DFT results

Within PET-MAD-S 1.6 (machine-learned potential), the (100) face of barium lead fluoride (Ba2PbF6) in Immm (8.6 Å slab) is found to have a surface energy γ of 0.5 J m-2.
The (11-20) face of ZnSiO3 ilmenite (9.5 Å slab) was studied in PET-MAD-S 1.6 (machine-learned potential), where its surface energy γ equals 1.4 J m-2.
Within MACE-MPA-0 (machine-learned potential), the (100) face of CoPt3 intermetallic in I4/mmm (5.7 Å slab) is found to have a surface energy γ of 2.0 J m-2.
Within SCAN+rVV10, the (100) face of cesium lithium magnesium sulfide (CsLiMgS2) in I-4m2 (8.3 Å slab) (remark: doubtful: it includes the strain energy of another functional's geometry) is found to have a surface energy γ of 0.6 J m-2.
Within r2SCAN+rVV10, the (11-20) face of radium cadmium arsenide (RaCd2As2) in P-3m1 (9.1 Å slab) (remark: doubtful: it includes the strain energy of another functional's geometry) is found to have a surface energy γ of 0.7 J m-2.
The (110) face of strontium osmium hydride (Sr2OsH6) in Fm-3m (5.3 Å slab) was studied in r2SCAN+SOC, where its surface energy γ equals 0.8 J m-2.
The (100) face of beryllium cadmium telluride (BeCd3Te4) in I-42m (9.4 Å slab) was studied in hybrid DFT (HSE06), where its surface energy γ equals 0.7 J m-2.
Within MEAM (force field), the (100) face of TiV5 intermetallic in Cmmm (6.4 Å slab) is found to have a surface energy γ of 2.2 J m-2.
Within vdW-DF-cx, the (100) surface of MoSi2-type Au2Al in I4/mmm (10.0 Å film) (remark: doubtful: it includes the strain energy of another functional's geometry) is found to have a surface energy γ of 1.7 J m-2.
The (10-10) face of Sr3RhIn3Sn2 intermetallic in P-62m (6.7 Å slab) was studied in DFT (PBEsol), where its surface energy γ equals 0.8 J m-2.
The (110) face of nickel copper telluride (NiCuTe) in F-43m (10.2 Å slab) was studied in DFT (PBEsol), where its surface energy γ equals 0.9 J m-2.
The (010) surface of Rb2PdO2 in Cmc21 (16.8 Å film) was studied in DFT (r2SCAN), where its surface energy γ equals 0.6 J m-2.
The (110) face of Fe2Ni5 intermetallic in C2/c (8.0 Å slab) was studied in DFT (PBEsol), where its surface energy γ equals 2.7 J m-2.
Within hybrid DFT (HSE06), the (001) surface of Rh5In6 in Immm (20.3 Å film) (remark: doubtful: it includes the strain energy of another functional's geometry) is found to have a surface energy γ of 1.2 J m-2.
The (100) face of vanadium platinum boride (VPtB) in Cmcm (9.3 Å slab) was studied in SevenNet-0 (machine-learned potential), where its surface energy γ equals 2.5 J m-2.
Within hybrid DFT (HSE06), the (100) face of CuSn4 intermetallic in P4/nbm (9.4 Å slab) (remark: doubtful: it includes the strain energy of another functional's geometry) is found to have a surface energy γ of 0.6 J m-2.
Within hybrid DFT (HSE06), the (001) face of barium chromium oxide (BaCrO4) in Cmcm (11.9 Å slab) is found to have a surface energy γ of 0.2 J m-2.
Within DFT-LDA, the (100) face of Pt2CuAl intermetallic in I4/mmm (4.0 Å slab) (remark: doubtful: it includes the strain energy of another functional's geometry) is found to have a surface energy γ of 2.2 J m-2.
Within PET-OMat-S (machine-learned potential), the (100) surface of FePt2Ni in I-4m2 (3.7 Å film) is found to have a surface energy γ of 2.0 J m-2.
The (001) face of francium cadmium iodide (FrCdI3) in C2/m (12.2 Å slab) was studied in hybrid DFT (HSE06), where its surface energy γ equals 0.0 J m-2.
Within hybrid DFT (HSE06), the (100) surface of MoNi2Si2 in P4/mbm (6.7 Å film) (remark: doubtful: it includes the strain energy of another functional's geometry) is found to have a surface energy γ of 2.5 J m-2.
Within MS1, the (010) face of Cd3Hg2S2Te3 in Cm (6.6 Å slab) (remark: doubtful: it includes the strain energy of another functional's geometry) is found to have a surface energy γ of 0.2 J m-2.
The (100) face of titanium vanadium nitride (TiVN) in P2_1/c (10.0 Å slab) was studied in DFT-LDA (remark: doubtful: it includes the strain energy of another functional's geometry), where its surface energy γ equals 3.3 J m-2.
The (010) surface of Co2Pt2Cu in Imm2 (7.2 Å film) was studied in DFT (r2SCAN), where its surface energy γ equals 1.9 J m-2.
Within MACE-MPA-0 (machine-learned potential), the (100) face of WMo2Al8 intermetallic in C2/m (13.5 Å slab) is found to have a surface energy γ of 2.1 J m-2.
The (010) face of Ir3Zn2Ga intermetallic in Cmmm (6.4 Å slab) was studied in DFT (r2SCAN), where its surface energy γ equals 2.0 J m-2.
Within r2SCAN+rVV10, the (110) face of Hf2TaNi intermetallic in P4/mmm (8.8 Å slab) is found to have a surface energy γ of 2.3 J m-2.
The (010) face of calcium nickel carbide (Ca2NiC2) in P-3m1 (4.4 Å slab) was studied in PET-OMat-S (machine-learned potential) (remark: doubtful), where its surface energy γ equals 0.4 J m-2.
Within MEAM (force field), the (100) face of Mn5Co intermetallic in Cmmm (5.2 Å slab) is found to have a surface energy γ of 1.7 J m-2.
Within DFT (PBEsol), the (11-20) face of PdCoO2 delafossite (7.0 Å slab) is found to have a surface energy γ of 1.7 J m-2.
The (10-11) face of zirconium gallium nitride (Zr10Ga6N) in P-31m (8.7 Å slab) was studied in BEEF-vdW (remark: doubtful: it includes the strain energy of another functional's geometry), where its surface energy γ equals 1.8 J m-2.
Within SG4, the (001) face of indium tin oxide (In2SnO5) in Cmcm (10.5 Å slab) (remark: doubtful: it includes the strain energy of another functional's geometry) is found to have a surface energy γ of 1.1 J m-2.